First-principles data

In on Si's site with added H near the interface of HfO2/SiO2 on Si0.75Ge0.25(001) strained to Si, 3.0 Å into the Si0.75Ge0.25 from interface 1, the upper (001) face of Si0.75Ge0.25 against SiO2; HISS (remark: one site in one model; shallow levels aren't counted); q (E_VBM ≤ E_F ≤ E_CBM, Si0.75Ge0.25): 0.00 e